At the r2SCAN+SOC level, a (100)-oriented Cs₂TcBr₄I₂ surface [#139] (film thickness 15.5 Å) shows an electronic density of states near the Fermi level (within about 0.2 eV) of 1.319 states/eV per atom. According to r2SCAN, a (110)-oriented HfRhCoGa surface [#216] (film thickness 6.5 Å) has an electronic density of states near the Fermi level (within about 0.2 eV) of 0.520 states/eV per atom, a DOS spin polarization near EF of -4.98 % and a maximum spin magnetic moment on a single atom of 1.252 μ_B. According to HSE06, a (101̄1)-oriented slab of Mn₃Sn₂ (approx. thickness 9 Å, Ga instead of the outermost Sn) (remark: doubtful: the result may owe much to the strain of another method's geometry) has an electronic density of states near the Fermi level (within about 0.2 eV) of 0.473 states/eV per atom, a DOS spin polarization near EF of -30.91 % and a maximum spin magnetic moment on a single atom of 3.820 μ_B. According to HISS, a (100)-oriented HfNbTi₂O₈ surface [#65] (film thickness 9.9 Å) has an electronic density of states near the Fermi level (within about 0.2 eV) of 0.083 states/eV per atom, a DOS spin polarization near EF of 100 % and a maximum spin magnetic moment on a single atom of 0.763 μ_B. At the HISS level, a (100)-oriented FePd₂Ni₆ surface [#12] (film thickness 10.2 Å) (remark: doubtful: the run may have ended in a false, metastable or unconverged electronic or spin state) shows an electronic density of states near the Fermi level (within about 0.2 eV) of 0.192 states/eV per atom, a DOS spin polarization near EF of 6.49 % and a maximum spin magnetic moment on a single atom of 3.398 μ_B. According to HSE06, Sr₃Al₂Sn₂ [#71] has an electronic density of states near the Fermi level (within about 0.2 eV) of 0.246 states/eV per atom. At the r2SCAN level, a (0001)-oriented A-type samaria surface (film thickness 5.8 Å) shows an electronic density of states near the Fermi level (within about 0.2 eV) of 1.939 states/eV per atom, a DOS spin polarization near EF of 100 % and a maximum spin magnetic moment on a single atom of 4.897 μ_B. At the SCAN+rVV10 level, a (101̄0)-oriented copper diselenide surface [#194] (film thickness 9.8 Å) shows an electronic density of states near the Fermi level (within about 0.2 eV) of 0.550 states/eV per atom.